Calculated properties

SrAg2GaGe (I4mm, No. 107) / r2SCAN / interband contribution to ε2 at 0.5 eV: 16 / interband contribution to ε2 at 0.75 eV: 23 / interband contribution to ε2 at 1 eV: 17 / interband contribution to ε2 at 1.25 eV: 14 / interband contribution to ε2 at 1.5 eV: 15 / interband contribution to ε2 at 2 eV: 10
HgC12N6H8Br2 (P-1) / r²SCAN+rVV10 shifted to the HSE06 gap / long-wavelength refractive index: 1.92 / electronic part of the relative permittivity (εel): 3.69 / optical constant n at 589 nm: 2.01 / optical birefringence (λ → ∞): 0.392 / Δn at 589 nm: 0.450 / direct absorption edge (α = 1 μm⁻¹): 2.58 eV
C17H12ClNO (P-1, No. 2) / r²SCAN+rVV10 / n-type DOS effective mass: 8.7 m_0 / conduction-band effective DOS at 300 K: 6.4e+20 cm⁻³ / splitting between the lowest and second-lowest conduction bands: 0.13 eV / hole effective mass mh*: 12 m_0 / hole DOS effective mass: 8.1 m_0 / effective density of states in the valence band at 300 K: 5.8e+20 cm⁻³
Ca2SnS4 (Cmmm, No. 65) / r²SCAN+rVV10 / mean atoms-in-molecules (AIM) charge on Ca: 1.53 e / mean atoms-in-molecules (AIM) charge on Sn: 1.68 e / mean atoms-in-molecules (AIM) charge on S: -1.18 e
TlNbO4 (P2/c, No. 13) / r2SCAN / ∂Eg/∂p: 30.0 meV/GPa / calculated band gap volume deformation potential: -4.43 eV / K: 148 GPa
LiRaCuF6 (P312, No. 149) / r2SCAN / 3d orbital population per Cu atom (occupied states): 8.7 / VBM-referenced center of mass of the occupied Cu 3d partial DOS: -3.05 eV / 2p orbital population per F atom (occupied states): 5.7 / VBM-referenced center of mass of the occupied F 2p partial DOS: -1.79 eV
CuSeO3 (Pbca) / r2SCAN / hole effective mass along the c axis: 7.3 m_0 / mh* along a: 12 m_0
GdErCl6 (C2, No. 5) / r²SCAN+rVV10 (remark: 4f levels left out) / convex hull distance ΔE_hull: 39 meV/atom / density ρ: 3.73 g/cm3 / net moment μ_net not counting the erbium 4f electrons: 7 μB per formula unit
CaCu2SiS4 (I-42m) / HSE06 / calculated E_gap: 3.04 eV
TiCoRhPt (Pmmm, No. 47) / r2SCAN / elastic stiffness C44: 180 GPa / elastic stiffness C55: 136 GPa / elastic stiffness C66: 137 GPa
Sr2ScTaS6 (P21/c) / r²SCAN shifted to the HSE06 gap / long-wavelength refractive index: 2.90 / electronic part of the relative permittivity (εel): 8.42 / optical constant n at 589 nm: 3.92 / optical birefringence (λ → ∞): 0.056 / Δn at 589 nm: 0.138 / direct absorption edge (α = 1 μm⁻¹): 1.79 eV
ZrNi4Ga2Al (R-3m) / r2SCAN / 4p orbital population per Ga atom (occupied states): 2.6 / EF-referenced center of mass of the occupied Ga 4p partial DOS: -3.76 eV / 3p orbital population per Al atom (occupied states): 2.3 / EF-referenced center of mass of the occupied Al 3p partial DOS: -4.83 eV
Y2Ir4GaSn3 (P-4m2, No. 115) / r2SCAN / Vzz at the Y nucleus: 3.13 ×10²¹ V/m² / Y-site field-gradient asymmetry parameter: 0.05 / Vzz at the Ga nucleus: -1.86 ×10²¹ V/m² / Ga-site field-gradient asymmetry parameter: 0.00 / Ga quadrupolar coupling constant CQ (absolute value): 7.69 MHz / highest ν_NQR(Ga): 3.84 MHz
CrFeB2 (Amm2, No. 38) / r2SCAN / net magnetization: 0.70 μB/atom
Er3SiO4(SeO3)2F (Pnna, No. 52) / r2SCAN (remark: 4f levels left out) / convex hull distance ΔE_hull: 0.0 meV/atom / density ρ: 6.30 g/cm3
Hg2RuBr8 (P-1, No. 2) / r²SCAN+rVV10 / NN Ru–Br separation: 2.47 Å / NN Hg–Br separation: 2.67 Å